AgZn2AlSe4 (space group I-42m) was studied in LDA, where its conduction-band effective mass equals 0.09 m_0.
Within HISS, BaCaAg2P2 (space group P-3m1) is found to have a conduction-band effective mass of 0.57 m_0.
MgZnSi2P4 (space group I-4) was studied in PBEsol, where its conduction-band effective mass equals 0.33 m_0.
Na2BiOF5 (space group I4mm) was studied in LDA, where its conduction-band effective mass equals 0.63 m_0.
Co2Ir2Sb4TeSe3 (space group P1) was studied in SOGGA, where its conduction-band effective mass equals 0.41 m_0.
BiAsOS2 (space group Ima2) was studied in rev-vdW-DF2, where its conduction-band effective mass equals 0.31 m_0.
Within PBEsol, RbLuO2 (space group P63/mmc) (remark: doubtful) is found to have a conduction-band effective mass of 0.37 m_0.
Cd2Hg2SSe3 (space group P3m1) was studied in HSE06, where its conduction-band effective mass equals 0.06 m_0.
PbP2O6 (space group C2/m) was studied in HSEsol, where its conduction-band effective mass equals 0.60 m_0.
VInF3 (space group Pm-3m) was studied in r2SCAN, where its conduction-band effective mass equals 0.41 m_0.
B5N2As3 (space group Imm2) was studied in r2SCAN (remark: doubtful: the gap is so narrow that the bands may be inverted), where its conduction-band effective mass equals 0.36 m_0.
RbKNa2MgZn3P4 (space group Cm) was studied in TASK, where its conduction-band effective mass equals 0.30 m_0.
Within PBEsol+D3, Zn3Cd2In2S8 (space group F222) is found to have a conduction-band effective mass of 0.16 m_0.
Within HSE06, Cu2HgSiSe2Te2 (space group C2) is found to have a conduction-band effective mass of 0.10 m_0.
LiSr2NTe (space group P4/mmm) was studied in r²SCAN-L (remark: doubtful: the gap is so narrow that the bands may be inverted), where its conduction-band effective mass equals 0.21 m_0.
Within r2SCAN, CsNCO (space group R3m) is found to have a conduction-band effective mass of 0.61 m_0.